| crystal | space group | case | theory | remark | E$_{vac}$ − E$_{VBM}$ [eV] |
|---|---|---|---|---|---|
| In$_4$GaP$_4$As | Cm, monoclinic | (010) surface, 6.2 Å film | SCAN | - | 5.39 |
| Cd2SeTe | P4/nmm | (100) surface, 8.3 Å film | GGA-PBEsol | - | 4.74 |
| Ga2In3As5 | R3m | (11-20) surface, 8.4 Å film | r²SCAN | - | 5.18 |
| WSSe | - | neutral Va$_{Se}$ center in a sheet, under -1% of biaxial strain in its plane, 36-atom cell | GGA-PBE | doubtful | 5.09 |
| tetragonal gamma-lithium aluminate | - | (001) surface, 7.8 Å film | HSE | - | 7.48 |
| InTe (indium monotelluride) | R3m, rhombohedral | atomically thin sheet, 2 layers | r²SCAN+D3(BJ) | doubtful | 5.23 |
| Sn$_3$ZnO$_4$ | - | atomically thin sheet | GGA-PBEsol | doubtful | 4.96 |
| ordered Ge$_{0.5}$Si$_{0.5}$O$_2$ | Cmmm, orthorhombic | (100) surface, 6.1 Å film | GGA-PBE | - | 8.15 |